Computed values

Calculations on PtMg₃ (P6₃cm) (r²SCAN geometry) with PBEsol + Boltzmann transport with a constant mean free path (remark: not checked against measurements) yield a transverse orbital magnetoresistance Δρ/ρ (averaged over three axes, with field times mean free path at 100 T nm) of 10 %, a transverse orbital magnetoresistance Δρ/ρ (averaged over three axes, with field times mean free path at 1000 T nm) of 150 %, a longitudinal orbital magnetoresistance Δρ/ρ (averaged over three axes, with field times mean free path at 100 T nm) of 4.5 % and a longitudinal orbital magnetoresistance Δρ/ρ (averaged over three axes, with field times mean free path at 1000 T nm) of 46 %.

Calculations on PtYGe₂ (Immm) (r²SCAN geometry, a < b < c setting) with LAK + Boltzmann transport with a constant mean free path (remark: not checked against measurements) yield a transverse orbital magnetoresistance Δρ/ρ (averaged over three axes, with field times mean free path at 100 T nm) of 3.0 %, a transverse orbital magnetoresistance Δρ/ρ (averaged over three axes, with field times mean free path at 1000 T nm) of 64 %, a longitudinal orbital magnetoresistance Δρ/ρ (averaged over three axes, with field times mean free path at 100 T nm) of 1.4 % and a longitudinal orbital magnetoresistance Δρ/ρ (averaged over three axes, with field times mean free path at 1000 T nm) of 24 %.